DFT results

Task: estimate the a fit to the RPA's screening (on r²SCAN's bands) result for orthorhombic YScSe3 (Pnma, no. 62).
Answer: range-separation parameter 1.26 Å⁻¹

Task: estimate the a fit to the RPA's screening (on r²SCAN's bands) result for rhombohedral ScSbSe3 (R3m, no. 160).
Answer: range-separation parameter 1.22 Å⁻¹